{"formula": "RuRhNi2Al4", "sg": "P4/mmm", "case": "Co substituting for Ru, 1 in 4", "xc": "TM", "remark": "doubtful", "net spin magnetic moment per cell [μB]": 1.968}
{"formula": "MgPtGa3(100)", "sg": "I4mm, No. 107", "case": "3.8 Å thick", "xc": "MS-B86bl", "computed bandgap energy [eV]": 0.00}
{"formula": "NbMoCr4", "sg": "F-43m, No. 216", "case": "W(Mo), 1 of 4 replaced", "xc": "PBEsol", "energy of substitution [eV]": -0.13}
{"formula": "W5As4", "sg": "I4/m", "case": "(110) surface, 13.6 Å film", "xc": "HSE06", "remark": "doubtful: it includes the strain energy of another functional's geometry", "surface energy σ [J/m2]": 1.16}
{"formula": "ZrPt6Sn", "sg": "P4/mmm, No. 123", "case": "W(Zr), 1 of 4 replaced", "xc": "HSE06", "energy of substitution [eV]": 4.50}
{"formula": "Y3N2(11-20)", "sg": "R-3m, No. 166", "case": "5.2 Å thick", "xc": "HSE06", "electron work function [eV]": 2.73}
{"formula": "Y2CI2", "sg": "P-3m1, No. 164", "case": "V(C)^0, 45-atom host supercell", "xc": "LDA", "computed largest eigenvalue gap in the neighborhood of the Fermi level [eV]": 0.316, "computed E_gap (HOMO-LUMO) [eV]": 0.000}
{"formula": "Y2Rh3Si(10-10)", "sg": "P63/mmc, No. 194", "case": "4.7 Å thick", "xc": "HSE06", "computed bandgap energy [eV]": 0.00}
{"formula": "ScHfZn2(110)", "sg": "Fm-3m, No. 225", "case": "4.6 Å thick", "xc": "LDA", "electronic DOS in a window of about ±0.2 eV centered on the Fermi energy [states/eV per atom]": 1.540}
{"formula": "Au3Ag", "sg": "P-6m2", "xc": "r2SCAN", "enthalpy of formation [eV per atom]": -0.03}
{"formula": "Ag2ZnSiTe4", "sg": "I-42m", "case": "Sb substituting for Si, 1 in 5", "xc": "LDA", "remark": "doubtful", "net spin magnetic moment per cell [μB]": 0.000, "largest on-site spin moment [μB]": 0.000}
{"formula": "Ti3FeS6", "sg": "P-31c, No. 163", "case": "Fe(i)^0, 40-atom host supercell", "xc": "PBEsol+DMFT", "largest local d moment surviving at long times in the paramagnet [μB]": 3.013, "maximum instantaneous local moment of a d shell [μB]": 3.147}